1. C-type Y₂O₃, Ca substituting for Y paired with Zr substituting for Y, charge +1, spin 1/2, on the Y site with 6 O at a mean 2.28 Å and the Y site with 6 O at a mean 2.28 Å, about C1 symmetry, nucleus: O with 4 Y at 2.26 to 2.35 Å, 2.83 Å from the atom with the most spin: HSE principal component of A(¹⁷O) with the smallest absolute value 3.20 MHz, principal component of A(¹⁷O) with the second-largest magnitude 3.29 MHz, principal component of A(¹⁷O) with the largest absolute value -31.9 MHz, core contribution to the ¹⁷O Fermi contact term 9.95 MHz
2. aqueous HF + H₃O⁺ attack breaking the Si-O bond of Si(CH₂OH)(OH)₂-OSiH₃ (cluster model of a low-k dielectric film or a silane monolayer), associative route in 1 M pre-associated etchant with 3 extra explicit solvent waters: ωB97M-V/SMD//B3LYP-D4 (remark: this method missed its lab check) electronic energy of the pre-reaction complex with respect to the separated reactants -54.8 kJ mol⁻¹, ΔEel(separated reactants → TS1, Si–F formation + H transfer) -26.2 kJ mol⁻¹, electronic energy of adduct IM1 with respect to the separated reactants -40.5 kJ mol⁻¹, electronic energy of TS2 (H transfer) relative to the separated reactants -46.8 kJ mol⁻¹, electronic energy change on forming the second intermediate (an adduct) from the isolated reactants -57.1 kJ mol⁻¹, electronic energy of TS3 (Si-O bond cleavage) relative to the separated reactants -48.3 kJ mol⁻¹
3. O vacancy with added H near the interface of SiO₂ on relaxed Si₀.₂₅Ge₀.₇₅(001), within non-crystalline SiO₂, 0.0 Å from interface no. 1: HSE (remark: one site in one model) net magnetic moment (spin only) in charge state -1 0.00 μ_B, shortest interatomic distance from the H atom to a bonded neighbour, Si, charge state -1 1.514 angstrom, net atomic charge on the H atom from IAO population analysis, charge state -1 -0.17 e
4. near-interface O vacancy complexed with 2 H atoms at a-SiO₂/β-Ga₂O₃(2̄01), β-Ga₂O₃, d = 1.0 Å from interface 1: HSE (remark: one site in one model; the passivant doesn't stay bonded at the defect; a nearby site is lower; a lower state of another sort isn't counted; includes a wider rearrangement of the stack; its depth differs with its charge; not checked against measurements) binding energy (positive if bound) relative to 2 separate atoms of interstitial H 5.2 Å into the β-Ga2O3 (Fermi level at the VBM of β-Ga2O3) 0.09 eV
5. ordered Hf₀.₅Zr₀.₅O₂ (Pc, no. 7), Ta substituting for Hf, polar orthorhombic phase, Hf and Zr in alternate (001) planes, charge -1, spin 1, about C1 symmetry, nucleus: O with 1 Hf at 2.02 Å, 1 Zr at 2.08 Å and 1 Ta at 2.17 Å, 2.17 Å from the atom with the most spin: r2SCAN on HSE06 geometries (remark: in a test radical the isotropic part was over 25% off the all-electron value) ¹⁷O isotropic hyperfine coupling constant -2.70 MHz, A_dip(¹⁷O) (A∥ = A_iso + 2A_dip) 1.13 MHz
6. 4H-SiC, Al substituting for Si paired with Si on the C site, on the quasi-cubic site of C and the quasi-cubic site of Si, net spin 0 μB at charge +1 and 1 μB at charge 0: r²SCAN (remark: such energies were too low in their lab check) vertical emission energy for recombination of a conduction band electron with the defect in charge state +1 1.79 eV, vertical excitation energy from the defect level to the CBM, initial charge state 0 2.59 eV, Franck-Condon photoionization energy for hole release from charge +1 0.81 eV
7. N₂O* dissociation into NO* + N* on the Ru(0001) surface at an acac coverage of 2.5 nm⁻², 1.59 nm² cell, acac: acetylacetonate: r2SCAN+rVV10//rev-vdW-DF2 (remark: the same calculation in rev-vdW-DF2 missed its lab check on clean surfaces' barriers) transition-state energy relative to the adsorbed reactant 0.36 eV, reverse activation barrier from the separately adsorbed products 2.00 eV, apparent activation energy relative to the gas-phase reactant -1.30 eV
8. amorphous In-Ga-Zn oxide (In:Ga:Zn = 1:2:1), Ga atom (bonded to 5 O; to 4 O without the defect; 3.07 Å from the defect) at an O vacancy holding one H (charge +1; as H on metal; the missing O was bonded to 1 In and 2 Ga; nearest metals Ga at 1.8 Å, In at 2.3 Å, Zn at 2.8 Å, Zn at 2.8 Å and Zn at 3.1 Å): LAK on r2SCAN geometries (remark: such values missed their lab check; a learned potential made the glass) quadrupole interaction constant C_Q of the ⁷¹Ga nucleus 18.7 MHz
9. gas-phase ligand exchange between GaH₂(C₂H₅) and SiH₄ to form GaH₃ and SiH₃CH₂CH₃: PBE0-D3(BJ)//ωB97X-D3(BJ) (remark: not checked against measurements) activation enthalpy at 298 K relative to the separated reactants on the singlet surface 95.3 kJ mol⁻¹
10. Si-N cleavage reaction in the SiN_x wet etch by aqueous HF (model cluster SiF₃-N(SiH₃)₂), 6 added explicit waters, c(etchant) = 1 mol/L, along the associative path: ωB97M-V/SMD//B3LYP-D4 (remark: this method missed its lab check; ωB97M-V's Si-N barriers are far below those from measured etch rates) contribution of the gas-phase electronic energy to Δ‡G at T = 25 °C 68.4 kJ mol⁻¹, continuum solvation correction ΔΔG_solv to the free-energy barrier at 25 °C -43.7 kJ mol⁻¹, ZPE correction to the activation free energy at 25 °C 1.3 kJ mol⁻¹, thermal enthalpy component of the free energy barrier at 25 °C -3.1 kJ mol⁻¹, activation entropy term −TΔS‡ at 25 °C 8.6 kJ mol⁻¹
11. amorphous In-Zn-O with In:Zn = 1:2, H atom (of a hydroxyl; nearest O at 1.031 and 1.48 Å; its O has Zn at 1.92 Å (which has 4 O), Zn at 2.02 Å (4 O), In at 2.34 Å (6 O)) at interstitial H (charge +1; as a hydroxyl; nearest metals Zn at 2.3 Å, Zn at 2.4 Å, Zn at 2.5 Å, In at 2.6 Å and Zn at 2.7 Å): HSE06 on r2SCAN geometries (remark: such values missed their lab check, which had only other elements; a learned potential made the glass; includes a lasting rearrangement of the glass) C_Q (e²qQ/h) of ²H 0.128 MHz, asymmetry parameter of the nuclear quadrupole interaction 0.03
12. IrSi (Pnma), free-standing 0.83 nm thick (101) film, 12 atomic layers, both faces Ir-terminated and cut 0.21 Å above the next Si layer: RPBE on rescaled r2SCAN geometries (remark: not checked against measurements) excess energy with respect to bulk at 0 K 0.430 eV per atom, (E − E_bulk)/A at 0 K (A the nominal surface area) 1.98 J/m²
13. monoclinic HfO₂(1̄11) bearing 2.3 terminal OH and 2.3 bridging OH per nm² (hydroxylated), reaction O-BCl2* + H2O → O-BCl(OH)* + HCl (co-reactant's ligand exchange; following O-H* + BCl3 → O-BCl2* + HCl; the grafted B is bonded to two O of the surface), simulation cell of area 1.31 nm²: r2SCAN+rVV10 (remark: the reference surface relaxed to a lower form) ZPVE correction to ΔE‡ referenced to the adsorbed reactants -0.04 eV, ΔZPE (separated reactants → transition state) 0.08 eV, change in zero-point energy upon adsorption, before any reaction 0.12 eV
14. monoclinic As₂Se₃ (P2₁/c, no. 14), Ga substituting for As, site 4e (3 × Se, mean bond length 2.42 Å): DD-RSH-CAM (remark: a charge may not be stable; a lower state may be missing) (0/2−) transition level below the conduction band 0.01 eV
15. calcium- and hafnium-codoped wurtzite AlN, with 16.7% and 16.7% of cation sites occupied, respectively, (0001) epitaxial film, biaxial strain of -3%, alloy modelled by one Al₃₂Ca₈Hf₈N₄₈ SQS, spatially uniform P reversal passing through hexagonal BN-like layers: GGA-PBEsol (remark: not checked against measurements; the saddle didn't fully converge; the band's highest image may be no saddle) polarisation switching barrier 439.5 meV per formula unit
16. NH₂/NH-terminated β-Si₃N₄(101̄0) (4.5 NH₂ nm⁻², 4.5 NH nm⁻²), band of the twist of NH2 bonded to Hf and Si (mixed with the wag of NH2 bonded to Hf and Si; rock of CH3 bonded to N; one mode per cell) at the reacting site after the step N-H* + Hf(NMe2)4 → N-Hf(NMe2)3* + HNMe2, simulation cell of 1.3 nm²: GGA-PBEsol (remark: not checked against measurements; the product may have lower forms) surface-normal component of the infrared intensity per cell 20 km/mol
17. W₂C (P3̄1m, no. 162), niobium impurity atoms dissolved, chemical-potential range limited by precipitation of the pure elements or by vacancies forming spontaneously, without other compounds as competing phases: r²SCAN (remark: this method missed its lab check) equilibrium activation energy Q for diffusion via W vacancies in the W-rich limit, measured from its lowest-energy site 4.44 eV, C-rich equilibrium activation enthalpy of diffusion via V_W, with its most stable site as the zero of energy 4.40 eV
18. cubic BAs (F-43m), interstitial Ru, in the lowest form on its migration path: r²SCAN (remark: not checked against measurements) one third of the trace of the isotropic elastic dipole tensor, Tr(P)/3, in the 0 charge state (positive if the defect expands the lattice) 14.0 eV
19. an O vacancy near the interface of SiO2 on Si(001), 1.3 Å into the amorphous SiO2 from interface 1, total charge 0, reaction: Si-Si + HF → Si-F + H-Si: r2SCAN + harmonic transition-state theory (remark: one path at one site in one model; only H's modes are counted; no tunnelling; not checked against measurements) deuterium kinetic isotope effect (kH/kD) on the forward rate constant at 125 °C 3.5, deuterium kinetic isotope effect (kH/kD) on the forward rate constant at 400 °C 2.3, factor by which the reverse reaction is faster with hydrogen than with deuterium at 125 °C 2.6, factor by which the reverse reaction is faster with hydrogen than with deuterium at 400 °C 1.9
20. SiH₄(ads) → SiH₃(ads) + H(ads) on WSi₂(112) (tetragonal, Si termination, Cl precoverage 8.0 nm⁻²), A = 1.24 nm²: harmonic transition-state theory on optB88-vdW//rev-vdW-DF2 (remark: the same calculation in rev-vdW-DF2 missed its lab check on clean surfaces' barriers; the surface itself rearranges; the layer rearranges into a lower form than its reference; the layer has a lower arrangement that the search missed; counts from the reactant's rearranged layer; may include a further rebuilding of the surface) 200 °C forward rate constant, log10(k/s⁻¹) -7.3, 300 °C forward rate constant, log10(k/s⁻¹) -4.1, 400 °C forward rate constant, log10(k/s⁻¹) -1.8
21. H_i defect in amorphous In-Zn oxide, cation ratio In:Zn = 2:1, averaged over samples, Fermi level at EC, chemical potential from ½H₂: HSE06 (relaxed in HSE06) (remark: a learned potential made the glass; the activation energy is too high, to judge by measurements) E_f + Em (lowest formation energy, long-range migration barrier), q = +1 -0.21 eV
22. single NH₃ molecule on freestanding single-layer h-BN with a 13-atom pore of the three rings around one B, its 9 edge atoms each terminated by one H: RPBE-D3(0) on r2SCAN+rVV10 geometries (remark: r2SCAN+rVV10 missed its lab check on the few such cases measured) energy of the physisorbed state relative to the separated adsorbate and surface -0.320 eV
23. bond-breaking step that turns adsorbed AlHF into adsorbed AlH plus fluorine adatom on Al/Ru-terminated RuAl(110): RPBE//rev-vdW-DF2 (remark: this method puts whole depositions too far uphill) ΔE_rxn (species adsorbed separately) 1.66 eV
24. cubic diamond (C), substitutional O impurity paired with a substitutional Sn impurity, charge 0, Cs symmetry, atom: the defect's O, with 2 C and 1 Sn as neighbours: PBEsol at r2SCAN's lattice Einstein wavenumber ν̃_E in the stiffest direction with the remaining atoms held fixed 899 cm⁻¹